Calculations on HfO2 in the tetragonal P42/nmc structure with Ga replacing 18.8% of the cations, charge-balanced by vacancies on 4.69% of the O sites (fully relaxed, single Hf26Ga6O61 SQS) with LDA (remark: the same calculation in r2SCAN+rVV10 missed its lab check; the tetragonal cell is distorted, and is tetragonal only on average) yield an energy above the polar orthorhombic phase (Pca2_1) of -51.3 meV per formula unit. Calculations on tetragonal (P42/nmc) ZrO2 with Mg on 3.12% of the cation sites and compensating vacancies on 1.56% of the O sites (stress-free, one quasi-random Zr31MgO63 cell) with r2SCAN (remark: the same calculation in r2SCAN+rVV10 missed its lab check) yield an energy above the polar orthorhombic phase (Pca2_1) of 20.7 meV per formula unit. Calculations on co-substituted antipolar Pbca-Hf0.5Zr0.5O2 with Al at a cation fraction of 12.5% and F at an anion fraction of 6.25% (fully relaxed, single Hf14Zr14Al4O60F4 SQS) with r2SCAN (remark: not checked against measurements; a more distorted form of the stress-free polar phase is lower) yield an energy above the polar orthorhombic phase (Pca2_1) of 20.7 meV per formula unit. Calculations on antipolar Pbca-HfO2 with 6.25% of the host cations replaced by bismuth and 1.56% of the oxygen sites left vacant to compensate (fully relaxed, single Hf30Bi2O63 SQS) with r2SCAN (remark: not checked against measurements) yield an energy above the polar orthorhombic phase (Pca2_1) of -8.6 meV per formula unit.